Relaxed structures from a DFT study of La on Os's site at the I2 stacking fault on (0001) in Os (P63/mmc)

They can include metastable forms and reference structures, such as a clean host or a free molecule. Learned potentials proposed many of the starting structures, and made any amorphous part.

A guest at one site (LaOs143), relaxed in r2SCAN:
144
Lattice="8.2144 -4.7426 0 0 9.4852 0 -1.3691 -0.7904 25.9871" pbc="T T T"
Os 6.846 -3.953 2.099
Os 2.737 -1.58 2.096
Os 5.476 -1.582 2.1
Os 1.369 0.79 2.116
Os 4.106 0.79 2.099
Os 6.844 0.79 2.106
Os 0 3.161 2.096
Os 2.737 3.161 2.099
Os 5.476 3.161 2.098
Os 1.368 5.533 2.1
Os 4.106 5.532 2.106
Os 0 7.905 2.099
Os 4.11 -2.372 4.255
Os 6.844 -2.37 4.263
Os -0.003 -0.002 4.256
Os 2.74 -0.002 4.257
Os 5.478 -0.002 4.253
Os 1.369 2.374 4.257
Os 4.108 2.372 4.263
Os 6.84 2.369 4.254
Os 0.001 4.745 4.255
Os 2.737 4.745 4.253
Os 5.472 4.739 4.254
Os 1.37 7.112 4.263
Os 6.836 -3.944 6.402
Os 2.734 -1.593 6.404
Os 5.486 -1.587 6.428
Os 1.37 0.791 6.42
Os 4.117 0.799 6.404
Os 6.846 0.791 6.424
Os -0.013 3.165 6.404
Os 2.751 3.166 6.404
Os 5.467 3.156 6.426
Os 1.368 5.545 6.428
Os 4.108 5.534 6.424
Os 0.003 7.892 6.402
Os -0.04 -0.023 8.49
Os 2.782 -0.024 8.492
Os 1.371 2.421 8.492
Os 4.112 -2.372 8.555
Os 6.877 -2.389 8.592
Os 5.481 -0.002 8.554
Os 4.077 2.354 8.59
Os 6.843 2.372 8.554
Os 0.002 4.747 8.555
Os 2.739 4.747 8.554
Os 5.476 4.74 8.554
Os 1.37 7.15 8.592
Os 5.477 -1.584 10.727
Os 6.84 0.788 10.732
Os 5.469 3.157 10.727
Os 1.367 5.535 10.727
Os 4.102 5.529 10.732
Os 6.698 -3.969 10.755
Os 2.822 -1.701 10.757
La 1.363 0.787 10.847
Os 4.247 0.775 10.757
Os -0.062 3.294 10.757
Os 2.795 3.291 10.757
Os -0.088 7.785 10.755
Os 5.498 -3.142 13.021
Os 4.056 -0.761 12.972
Os 6.843 -0.81 13.016
Os 5.461 1.599 13.016
Os 1.37 3.893 12.972
Os 4.115 3.93 13.016
Os 6.903 3.985 12.975
Os 0.028 6.332 13.021
Os 2.72 6.331 13.016
Os 1.376 -0.897 13.127
Os -0.089 1.64 13.127
Os 2.832 1.635 13.122
Os 4.102 -2.37 15.181
Os 6.825 -2.36 15.194
Os -0.008 -0.005 15.198
Os 2.745 -0.004 15.198
Os 5.471 0.002 15.182
Os 1.369 2.379 15.198
Os 4.124 2.381 15.194
Os 6.849 2.374 15.18
Os -0.001 4.737 15.181
Os 2.737 4.737 15.182
Os 5.48 4.744 15.18
Os 1.368 7.091 15.194
Os 5.471 -3.163 17.323
Os 1.368 -0.791 17.333
Os 4.109 -0.791 17.316
Os 6.842 -0.785 17.321
Os -0.001 1.58 17.333
Os 2.738 1.581 17.335
Os 5.481 1.58 17.32
Os 1.369 3.954 17.316
Os 4.109 3.957 17.32
Os 6.845 3.952 17.315
Os -0.004 6.319 17.323
Os 2.741 6.318 17.321
Os 4.108 -2.371 19.488
Os 6.844 -2.37 19.478
Os -0.003 -0.001 19.489
Os 2.741 -0.001 19.485
Os 5.476 0.001 19.489
Os 1.37 2.375 19.485
Os 4.109 2.373 19.478
Os 6.846 2.373 19.487
Os 0.001 4.743 19.488
Os 2.739 4.742 19.489
Os 5.478 4.742 19.487
Os 1.369 7.112 19.478
Os 5.477 -3.161 21.641
Os 1.37 -0.79 21.637
Os 4.108 -0.79 21.633
Os 6.845 -0.791 21.638
Os 0.001 1.581 21.637
Os 2.738 1.581 21.64
Os 5.477 1.581 21.638
Os 1.37 3.952 21.633
Os 4.107 3.952 21.638
Os 6.847 3.953 21.635
Os 0.001 6.324 21.641
Os 2.738 6.323 21.638
Os 4.107 -2.371 23.788
Os 6.845 -2.371 23.783
Os 0.001 0 23.79
Os 2.739 0 23.785
Os 5.475 0 23.79
Os 1.37 2.372 23.785
Os 4.107 2.371 23.783
Os 6.845 2.371 23.787
Os 0 4.742 23.788
Os 2.738 4.742 23.79
Os 5.476 4.743 23.787
Os 1.369 7.114 23.783
Os 5.477 -3.162 25.943
Os 1.368 -0.79 25.937
Os 4.108 -0.79 25.938
Os 6.844 -0.79 25.94
Os 0 1.58 25.937
Os 2.737 1.58 25.945
Os 5.477 1.581 25.94
Os 1.37 3.952 25.938
Os 4.107 3.953 25.94
Os 6.847 3.953 25.934
Os 0.001 6.324 25.943
Os 2.738 6.322 25.94

A guest at one site (LaOs143), relaxed in r2SCAN:
144
Lattice="8.2144 -4.7426 0 0 9.4852 0 -1.3691 -0.7904 25.9871" pbc="T T T"
Os 6.843 -3.952 2.101
Os 2.736 -1.581 2.104
Os 5.474 -1.581 2.095
Os 1.37 0.791 2.1
Os 4.107 0.792 2.094
Os 6.846 0.789 2.093
Os -0.001 3.16 2.104
Os 2.739 3.161 2.094
Os 5.477 3.162 2.104
Os 1.368 5.532 2.095
Os 4.106 5.534 2.093
Os -0.001 7.902 2.101
Os 6.849 -2.357 4.241
Os 2.748 -0.01 4.242
Os 1.365 2.385 4.242
Os 6.831 2.367 4.242
Os 5.465 4.732 4.242
Os 1.383 7.11 4.241
Os 4.1 -2.368 4.259
Os -0.001 -0.001 4.268
Os 5.476 0 4.254
Os 4.112 2.374 4.258
Os -0.001 4.735 4.259
Os 2.738 4.743 4.254
Os 6.805 -3.927 6.362
Os 2.72 -1.57 6.436
Os 5.466 -1.576 6.41
Os 1.411 0.815 6.361
Os 4.116 0.798 6.41
Os 6.847 0.779 6.409
Os 0 3.14 6.436
Os 2.749 3.166 6.41
Os 5.497 3.174 6.437
Os 1.369 5.522 6.41
Os 4.098 5.54 6.409
Os 0.001 7.857 6.362
Os 4.109 -2.37 8.572
Os 6.8 -2.288 8.575
Os 2.835 -0.002 8.578
Os 5.479 0.001 8.585
Os 6.798 2.291 8.577
Os 4.107 2.371 8.57
Os 1.416 2.456 8.578
Os 0.002 4.744 8.572
Os 2.74 4.744 8.585
Os 5.383 4.742 8.577
Os 1.419 7.033 8.575
La 0 0 8.707
Os 2.691 -1.563 10.726
Os -0.008 3.112 10.726
Os 5.513 3.183 10.727
Os 5.449 -1.59 10.764
Os 4.11 0.817 10.765
Os 6.861 0.769 10.766
Os 2.763 3.151 10.765
Os 1.348 5.514 10.764
Os 4.096 5.558 10.766
Os 6.73 -3.889 10.887
Os 1.479 0.854 10.887
Os -0.003 7.773 10.887
Os 5.468 -3.156 13.017
Os 1.363 -0.782 13.019
Os 4.124 -0.776 13.026
Os 6.833 -0.783 13.023
Os 0.004 1.571 13.019
Os 2.744 1.584 13.014
Os 5.486 1.566 13.024
Os 1.39 3.959 13.026
Os 4.099 3.967 13.024
Os 6.857 3.959 13.022
Os 0.001 6.313 13.017
Os 2.739 6.309 13.023
Os 4.097 -2.366 15.18
Os 6.84 -2.371 15.188
Os -0.001 0 15.185
Os 2.74 0 15.187
Os 5.475 -0.001 15.172
Os 1.37 2.373 15.187
Os 4.114 2.375 15.182
Os 6.845 2.367 15.187
Os 0 4.732 15.18
Os 2.737 4.742 15.172
Os 5.472 4.744 15.187
Os 1.367 7.109 15.188
Os 5.474 -3.16 17.312
Os 1.369 -0.792 17.316
Os 4.108 -0.789 17.321
Os 6.843 -0.791 17.318
Os -0.002 1.582 17.316
Os 2.74 1.582 17.312
Os 5.476 1.579 17.317
Os 1.371 3.952 17.321
Os 4.106 3.953 17.317
Os 6.844 3.951 17.316
Os 0 6.321 17.312
Os 2.736 6.321 17.318
Os 4.107 -2.37 19.476
Os 6.846 -2.372 19.48
Os 0 0 19.474
Os 2.738 0.001 19.475
Os 5.477 0 19.471
Os 1.37 2.371 19.475
Os 4.11 2.373 19.479
Os 6.846 2.373 19.478
Os 0.001 4.742 19.476
Os 2.739 4.743 19.471
Os 5.478 4.743 19.478
Os 1.369 7.114 19.48
Os 5.477 -3.16 21.629
Os 1.37 -0.79 21.631
Os 4.108 -0.79 21.633
Os 6.845 -0.79 21.631
Os 0 1.581 21.631
Os 2.739 1.581 21.628
Os 5.477 1.58 21.631
Os 1.37 3.952 21.633
Os 4.107 3.953 21.631
Os 6.846 3.952 21.639
Os 0.002 6.323 21.629
Os 2.738 6.323 21.631
Os 4.107 -2.371 23.78
Os 6.845 -2.372 23.783
Os 0 0 23.776
Os 2.738 0 23.78
Os 5.476 -0.001 23.778
Os 1.37 2.371 23.78
Os 4.108 2.372 23.783
Os 6.846 2.372 23.779
Os 0.001 4.742 23.78
Os 2.738 4.743 23.778
Os 5.477 4.743 23.779
Os 1.368 7.113 23.783
Os 5.477 -3.161 25.929
Os 1.367 -0.791 25.93
Os 4.107 -0.79 25.936
Os 6.845 -0.791 25.931
Os -0.001 1.58 25.93
Os 2.739 1.581 25.93
Os 5.476 1.582 25.93
Os 1.369 3.952 25.936
Os 4.108 3.951 25.93
Os 6.845 3.952 25.945
Os 0.001 6.324 25.929
Os 2.737 6.324 25.931

A guest at one site (LaOs143), relaxed in r2SCAN:
144
Lattice="8.2144 -4.7426 0 0 9.4852 0 -1.3691 -0.7904 25.9871" pbc="T T T"
Os 6.833 -3.94 2.082
Os 2.732 -1.598 2.081
Os 5.481 -1.585 2.095
Os 1.369 0.79 2.102
Os 4.119 0.803 2.081
Os 6.844 0.79 2.094
Os -0.017 3.165 2.081
Os 2.754 3.165 2.081
Os 5.471 3.158 2.094
Os 1.368 5.539 2.095
Os 4.107 5.532 2.094
Os 0.004 7.887 2.082
Os 4.115 -2.372 4.247
Os -0.054 -0.031 4.182
Os 2.792 -0.032 4.181
Os 5.479 -0.008 4.247
Os 1.368 2.434 4.181
Os 6.836 2.372 4.247
Os 0.003 4.75 4.247
Os 2.733 4.749 4.247
Os 5.472 4.734 4.247
Os 6.863 -2.381 4.274
Os 4.088 2.36 4.274
Os 1.369 7.134 4.274
Os 6.744 -3.953 6.443
Os 2.789 -1.669 6.444
Os 5.476 -1.582 6.446
La 1.372 0.792 6.447
Os 4.209 0.791 6.443
Os 6.845 0.79 6.449
Os -0.051 3.25 6.444
Os 2.789 3.25 6.443
Os 5.477 3.162 6.447
Os 1.368 5.533 6.446
Os 4.107 5.533 6.449
Os -0.051 7.817 6.443
Os 4.119 -2.376 8.613
Os 6.867 -2.382 8.586
Os 5.486 -0.007 8.614
Os 4.088 2.36 8.587
Os 6.836 2.368 8.613
Os 5.469 4.736 8.613
Os 0.002 4.755 8.613
Os 2.737 4.754 8.614
Os 1.37 7.138 8.586
Os -0.047 -0.027 8.675
Os 2.787 -0.028 8.674
Os 1.369 2.428 8.674
Os 6.825 -3.952 10.786
Os 2.74 -1.598 10.787
Os 5.477 -1.584 10.763
Os 1.365 0.788 10.75
Os 4.122 0.79 10.787
Os 6.84 0.787 10.771
Os -0.014 3.171 10.787
Os 2.745 3.175 10.787
Os 5.469 3.158 10.765
Os 1.366 5.535 10.763
Os 4.102 5.53 10.771
Os -0.01 7.886 10.786
Os 5.485 -3.16 13.02
Os 1.373 -0.799 13.023
Os 4.109 -0.788 13.016
Os 6.852 -0.791 13.019
Os -0.006 1.588 13.023
Os 2.75 1.588 13.025
Os 5.474 1.583 13.018
Os 4.108 3.949 13.018
Os 1.372 3.952 13.016
Os 6.853 3.956 13.018
Os 0.006 6.33 13.02
Os 2.741 6.33 13.019
Os 4.105 -2.372 15.176
Os 6.843 -2.372 15.176
Os 0 0 15.174
Os 2.736 -0.001 15.173
Os 5.475 -0.001 15.178
Os 1.368 2.37 15.173
Os 4.107 2.371 15.176
Os 6.844 2.37 15.176
Os -0.001 4.741 15.176
Os 2.737 4.742 15.178
Os 5.475 4.742 15.176
Os 1.367 7.112 15.176
Os 5.476 -3.163 17.31
Os 1.368 -0.79 17.309
Os 4.106 -0.791 17.308
Os 6.844 -0.79 17.309
Os 0 1.58 17.309
Os 2.736 1.58 17.31
Os 5.477 1.58 17.309
Os 1.368 3.952 17.308
Os 4.106 3.953 17.309
Os 6.846 3.952 17.308
Os -0.001 6.323 17.31
Os 2.738 6.322 17.309
Os 4.108 -2.37 19.47
Os 6.846 -2.371 19.47
Os 0 0 19.475
Os 2.739 0 19.469
Os 5.476 0 19.471
Os 1.37 2.372 19.469
Os 4.108 2.372 19.468
Os 6.847 2.372 19.47
Os 0.001 4.743 19.47
Os 2.738 4.742 19.471
Os 5.478 4.743 19.47
Os 1.37 7.114 19.47
Os 5.477 -3.161 21.625
Os 1.37 -0.79 21.624
Os 4.108 -0.79 21.624
Os 6.846 -0.789 21.623
Os 0.001 1.581 21.624
Os 2.739 1.581 21.625
Os 5.477 1.582 21.623
Os 1.37 3.953 21.624
Os 4.108 3.953 21.623
Os 6.847 3.953 21.623
Os 0.001 6.323 21.625
Os 2.74 6.323 21.623
Os 4.108 -2.371 23.771
Os 6.845 -2.372 23.77
Os 0.001 0.001 23.782
Os 2.738 0.001 23.77
Os 5.477 0 23.775
Os 1.37 2.37 23.77
Os 4.107 2.371 23.77
Os 6.847 2.372 23.77
Os 0 4.743 23.771
Os 2.738 4.743 23.775
Os 5.478 4.744 23.77
Os 1.368 7.114 23.77
Os 5.476 -3.162 25.93
Os 1.372 -0.792 25.93
Os 4.108 -0.792 25.926
Os 6.847 -0.788 25.926
Os 0 1.584 25.93
Os 2.738 1.581 25.93
Os 5.474 1.581 25.925
Os 1.368 3.954 25.926
Os 4.107 3.95 25.925
Os 6.843 3.951 25.93
Os 0 6.323 25.93
Os 2.741 6.324 25.926

A guest at one site (LaOs143), relaxed in r2SCAN:
144
Lattice="8.2144 -4.7426 0 0 9.4852 0 -1.3691 -0.7904 25.9871" pbc="T T T"
Os 6.746 -3.951 2.115
Os 2.785 -1.669 2.116
Os 5.474 -1.581 2.114
La 1.371 0.791 2.122
Os 4.206 0.791 2.116
Os 6.844 0.79 2.115
Os -0.053 3.246 2.116
Os 2.788 3.247 2.116
Os 5.477 3.162 2.114
Os 1.367 5.531 2.114
Os 4.106 5.533 2.115
Os -0.049 7.817 2.115
Os 4.115 -2.373 4.305
Os 6.864 -2.383 4.276
Os 5.48 -0.008 4.307
Os 4.087 2.36 4.276
Os 6.835 2.371 4.306
Os 0.002 4.75 4.305
Os 2.734 4.75 4.307
Os 5.471 4.734 4.306
Os 1.368 7.136 4.276
Os -0.055 -0.031 4.375
Os 2.791 -0.033 4.375
Os 1.367 2.434 4.375
Os 6.834 -3.939 6.48
Os 2.732 -1.597 6.482
Os 5.482 -1.585 6.464
Os 1.369 0.79 6.462
Os 4.118 0.804 6.48
Os 6.845 0.791 6.466
Os -0.017 3.165 6.482
Os 2.755 3.165 6.48
Os 5.471 3.159 6.465
Os 1.369 5.54 6.464
Os 4.107 5.533 6.466
Os 0.006 7.888 6.48
Os 4.111 -2.371 8.606
Os 6.845 -2.371 8.604
Os -0.002 -0.001 8.602
Os 2.741 -0.001 8.604
Os 5.478 -0.002 8.606
Os 1.37 2.374 8.604
Os 4.109 2.372 8.605
Os 6.844 2.372 8.606
Os 0.002 4.746 8.606
Os 2.738 4.745 8.606
Os 5.476 4.741 8.606
Os 1.37 7.114 8.604
Os 1.363 0.787 10.745
Os 6.844 -3.96 10.767
Os 2.738 -1.582 10.768
Os 5.469 -1.578 10.764
Os 4.106 0.783 10.767
Os 6.839 0.787 10.756
Os -0.002 3.162 10.768
Os 2.731 3.165 10.767
Os 5.475 3.161 10.767
Os 1.368 5.526 10.764
Os 4.101 5.529 10.756
Os -0.007 7.907 10.767
Os 5.485 -3.158 13.009
Os 1.377 -0.794 13.007
Os 4.108 -0.791 13.001
Os 6.853 -0.794 13.006
Os 0.001 1.59 13.007
Os 2.743 1.584 13.008
Os 5.477 1.589 13.005
Os 4.114 3.948 13.005
Os 1.369 3.953 13.001
Os 6.846 3.953 13.002
Os 0.008 6.329 13.009
Os 2.739 6.331 13.006
Os 4.107 -2.372 15.161
Os 6.845 -2.372 15.161
Os 0 0 15.165
Os 2.737 0.001 15.162
Os 5.475 -0.001 15.162
Os 1.369 2.37 15.162
Os 4.106 2.37 15.16
Os 6.846 2.37 15.161
Os -0.001 4.743 15.161
Os 2.737 4.742 15.162
Os 5.475 4.744 15.161
Os 1.368 7.114 15.161
Os 5.477 -3.162 17.298
Os 1.368 -0.79 17.295
Os 4.107 -0.79 17.294
Os 6.844 -0.789 17.296
Os 0 1.58 17.295
Os 2.737 1.58 17.298
Os 5.477 1.58 17.295
Os 1.369 3.952 17.294
Os 4.107 3.953 17.295
Os 6.846 3.953 17.292
Os 0 6.324 17.298
Os 2.738 6.322 17.296
Os 4.109 -2.371 19.453
Os 6.846 -2.372 19.452
Os 0.001 0.001 19.469
Os 2.738 0.002 19.453
Os 5.477 0 19.459
Os 1.371 2.371 19.453
Os 4.108 2.372 19.451
Os 6.848 2.373 19.453
Os 0.001 4.744 19.453
Os 2.739 4.743 19.459
Os 5.479 4.744 19.453
Os 1.369 7.114 19.452
Os 5.476 -3.16 21.615
Os 1.373 -0.792 21.613
Os 4.109 -0.792 21.609
Os 6.847 -0.788 21.609
Os 0.001 1.585 21.613
Os 2.74 1.582 21.614
Os 5.475 1.581 21.608
Os 1.369 3.954 21.609
Os 4.107 3.951 21.608
Os 6.844 3.951 21.614
Os 0.001 6.323 21.615
Os 2.741 6.324 21.609
Os 6.828 -2.368 23.75
Os 1.363 7.097 23.75
Os 4.113 -2.375 23.767
Os 0.001 0.001 23.768
Os 2.75 0.013 23.75
Os 5.476 0 23.766
Os 1.386 2.375 23.75
Os 4.102 2.368 23.766
Os 6.851 2.355 23.75
Os 0 4.749 23.767
Os 2.739 4.743 23.766
Os 5.465 4.756 23.75
Os 6.792 3.922 25.849
Os 5.496 -3.173 25.945
Os 1.422 -0.822 25.85
Os 4.112 -0.797 25.916
Os 6.848 -0.783 25.917
Os -0.001 1.642 25.85
Os 2.717 1.569 25.946
Os 5.467 1.58 25.917
Os 4.102 3.945 25.917
Os 1.366 3.96 25.916
Os 0 6.346 25.945
Os 2.746 6.322 25.917

A guest at one site (LaOs143), relaxed in r2SCAN:
144
Lattice="8.2144 -4.7426 0 0 9.4852 0 -1.3691 -0.7904 25.9871" pbc="T T T"
Os 2.718 -1.571 2.115
Os 5.467 -1.58 2.145
Os 4.111 0.799 2.145
Os 6.849 0.782 2.146
Os -0.001 3.139 2.115
Os 2.747 3.161 2.145
Os 5.496 3.173 2.115
Os 1.365 5.525 2.145
Os 4.102 5.54 2.146
Os 6.79 -3.92 2.213
Os 1.423 0.821 2.214
Os 0 7.84 2.213
Os 4.101 -2.368 4.296
Os 6.851 -2.355 4.314
Os -0.002 -0.001 4.292
Os 2.75 -0.013 4.313
Os 5.475 0 4.297
Os 1.364 2.388 4.313
Os 4.112 2.374 4.297
Os 6.827 2.367 4.313
Os 0 4.735 4.296
Os 2.737 4.742 4.297
Os 5.463 4.729 4.313
Os 1.386 7.11 4.314
Os 6.843 -3.95 6.463
Os 2.739 -1.581 6.461
Os 5.474 -1.579 6.465
Os 1.372 0.792 6.463
Os 4.11 0.792 6.466
Os 6.846 0.789 6.466
Os 0 3.162 6.461
Os 2.741 3.163 6.466
Os 5.477 3.162 6.461
Os 1.369 5.531 6.465
Os 4.106 5.534 6.466
Os 0.001 7.901 6.463
Os 4.107 -2.37 8.601
Os 6.847 -2.37 8.602
Os 0 0 8.59
Os 2.739 -0.001 8.601
Os 5.477 0 8.598
Os 1.369 2.372 8.601
Os 4.11 2.373 8.602
Os 6.845 2.373 8.601
Os 0.001 4.742 8.601
Os 2.739 4.743 8.598
Os 5.477 4.741 8.601
Os 1.371 7.115 8.602
Os 6.838 -3.949 10.754
Os 2.731 -1.584 10.752
Os 5.474 -1.586 10.753
Os 1.367 0.789 10.756
Os 4.101 0.791 10.753
Os 6.844 0.79 10.755
Os -0.007 3.157 10.752
Os 2.736 3.156 10.753
Os 5.471 3.159 10.753
Os 1.363 5.533 10.753
Os 4.106 5.532 10.755
Os -0.001 7.896 10.754
Os 5.478 -3.159 12.998
Os 1.37 -0.785 12.998
Os 4.114 -0.786 13.001
Os 6.846 -0.782 12.999
Os 0.005 1.579 12.998
Os 2.738 1.581 12.997
Os 5.482 1.579 12.999
Os 1.377 3.956 13.001
Os 4.108 3.958 12.999
Os 6.853 3.956 13.009
Os 0.003 6.323 12.998
Os 2.746 6.32 12.999
Os 4.105 -2.371 15.154
Os 6.844 -2.372 15.156
Os -0.002 -0.001 15.154
Os 2.737 -0.001 15.154
Os 5.475 -0.001 15.154
Os 1.368 2.371 15.154
Os 4.106 2.371 15.156
Os 6.844 2.372 15.153
Os -0.001 4.741 15.154
Os 2.737 4.742 15.154
Os 5.476 4.742 15.153
Os 1.368 7.113 15.156
Os 5.477 -3.162 17.284
Os 1.368 -0.791 17.285
Os 4.106 -0.791 17.29
Os 6.845 -0.791 17.286
Os -0.001 1.58 17.285
Os 2.738 1.581 17.285
Os 5.476 1.581 17.285
Os 1.368 3.952 17.29
Os 4.107 3.952 17.285
Os 6.845 3.952 17.299
Os 0 6.324 17.284
Os 2.737 6.323 17.286
Os 4.106 -2.371 19.449
Os 2.74 0.003 19.448
Os 5.478 -0.001 19.448
Os 1.372 2.372 19.448
Os 0 4.741 19.449
Os 2.738 4.745 19.448
Os 6.846 -2.372 19.454
Os 0.004 0.002 19.454
Os 4.109 2.372 19.454
Os 6.846 2.368 19.453
Os 5.474 4.745 19.453
Os 1.369 7.115 19.454
Os 5.482 -3.144 21.595
Os 1.383 -0.802 21.596
Os 4.108 -0.79 21.607
Os 6.846 -0.796 21.612
Os -0.003 1.599 21.596
Os 2.744 1.584 21.611
Os 5.46 1.576 21.596
Os 4.095 3.941 21.596
Os 1.37 3.953 21.607
Os 6.846 3.953 21.614
Os 0.018 6.319 21.595
Os 2.734 6.327 21.612
Os 0.05 0.029 23.691
Os 6.847 2.313 23.691
Os 5.427 4.773 23.691
Os 4.1 -2.369 23.757
Os 6.845 -2.393 23.784
Os 2.744 0.007 23.756
Os 5.479 -0.008 23.756
Os 1.378 2.373 23.756
Os 4.126 2.382 23.784
Os -0.001 4.735 23.757
Os 2.733 4.749 23.756
Os 1.35 7.125 23.784
Os 5.428 -3.074 25.946
Os 1.468 -0.791 25.946
Os 4.107 -0.791 25.948
Os 6.846 -0.789 25.947
Os 5.425 1.494 25.946
Os 2.737 1.58 25.947
Os 0.049 1.667 25.946
Os 1.369 3.952 25.948
Os 4.006 3.952 25.946
Os 0.052 6.237 25.946
Os 2.74 6.323 25.947
La 6.842 3.95 25.956
